crystal, symmetry, functional, result
γ-TiAl, "P4/mmm, #123", r²SCAN, root-mean-square displacement of Ti along one axis at 0 K 0.043 Å; root-mean-square displacement of Al along one axis at 0 K 0.050 Å
tetragonal Ba2Sr2BiSbO, "I4mm, #107", r2SCAN+rVV10, root-mean-square displacement of Ba along one axis at 0 K 0.043 Å; root-mean-square displacement of Sr along one axis at 0 K 0.043 Å; root-mean-square displacement of Bi along one axis at 0 K 0.036 Å; root-mean-square displacement of Sb along one axis at 0 K 0.040 Å; root-mean-square displacement of O along one axis at 0 K 0.070 Å
tetragonal NiCoMnF6, "P4_2nm, #102", r2SCAN+U, root-mean-square displacement of Ni along one axis at 0 K 0.041 Å; root-mean-square displacement of Co along one axis at 0 K 0.041 Å; root-mean-square displacement of Mn along one axis at 0 K 0.044 Å; root-mean-square displacement of F along one axis at 0 K 0.063 Å
monoclinic CoO2, "C2/m, #12", r2SCAN+U+rVV10, root-mean-square displacement of Co along one axis at 0 K 0.035 Å; root-mean-square displacement of O along one axis at 0 K 0.051 Å
monoclinic Zn2Mn(PO4)2, "P2_1/c, #14", r2SCAN+U, root-mean-square displacement of Zn along one axis at 0 K 0.045 Å; root-mean-square displacement of Mn along one axis at 0 K 0.046 Å; root-mean-square displacement of P along one axis at 0 K 0.041 Å; root-mean-square displacement of O along one axis at 0 K 0.060 Å
trigonal In4Sb2S9, "P-3c1, #165", r²SCAN, root-mean-square displacement of In along one axis at 0 K 0.043 Å; root-mean-square displacement of Sb along one axis at 0 K 0.044 Å; root-mean-square displacement of S along one axis at 0 K 0.056 Å
NaMgAs, P4/nmm, r²SCAN, root-mean-square displacement of Na along one axis at 0 K 0.082 Å; root-mean-square displacement of Mg along one axis at 0 K 0.058 Å; root-mean-square displacement of As along one axis at 0 K 0.044 Å
rhombohedral AuInO2, "R-3m, #166", r²SCAN, root-mean-square displacement of Au along one axis at 0 K 0.035 Å; root-mean-square displacement of In along one axis at 0 K 0.034 Å; root-mean-square displacement of O along one axis at 0 K 0.053 Å